PuPb2 (I41/amd), neutral Pb interstitial, 24-atom cell, Pb-rich; DFT-r2SCAN (remark: doubtful: it includes the strain energy of another functional's geometry); formation energy 1.0 eV
Ag<sub>2</sub>CaLi<sub>2</sub>As<sub>2</sub> (R-3m); DFT-PBEsol (remark: without LO-TO splitting); highest Γ-point phonon frequency 369 cm⁻¹
Ti2V2C3 (C2/m), (001) surface, 14.8 Å film; DFT-PBEsol; ⟨d<sub>NN</sub>⟩ 2.002 angstrom; distance between the top and bottom atomic planes of the slab 13.14 angstrom; shortest interatomic contact 1.899 angstrom
Hg<sub>3</sub>CdBeS<sub>5</sub> (P1); evGW0@r²SCAN; theoretical E<sub>g</sub> 1.4 eV
AgPtF<sub>6</sub> (P-31c), neutral Pt monovacancy, cell size N<sub>atoms</sub> = 48; DFT-PBEsol; N(E) within ~0.4 eV of E<sub>F</sub> 0.531 states/eV per atom
In<sub>3</sub>B<sub>2</sub>P<sub>2</sub>As<sub>3</sub> (Cm); DFT-r2SCAN; N(E) within ~0.4 eV of E<sub>F</sub> 0.041 states/eV per atom
CuNi<sub>3</sub> (P4/mmm), Fe replacing Cu, 1-in-8 replacement; PBEsol+DMFT; highest long-lived on-site d-electron moment in the paramagnetic (PM) phase 2.483 μB; instantaneous d-shell moment (maximum over sites) 2.709 μB
SnGa<sub>2</sub>I<sub>6</sub> (R3), freestanding sheet, 4L; HSE06+D3; electron affinity χ 3.4 eV
Al<sub>6</sub>Cu<sub>3</sub>Ru (P3m1); DFT-PBEsol; N(E) within ~0.4 eV of E<sub>F</sub> 0.221 states/eV per atom
Al<sub>7</sub>As<sub>4</sub>Sb<sub>3</sub> (Imm2), neutral antisite Al on the As sublattice (site 2 of 2), 28 atoms per supercell, pure elements as reference; SOGGA (remark: doubtful); formation energy 3.3 eV
AsSb<sub>4</sub>P (Cm); HSE06+D3(BJ) (remark: doubtful: it includes the strain energy of another functional's geometry); formation energy 0.1 eV atom⁻¹
rocksalt ScS (Fm-3m), B replacing S, doped with 12.5% boron; DFT-r2SCAN; N(E) within ~0.4 eV of E<sub>F</sub> 0.373 states/eV per atom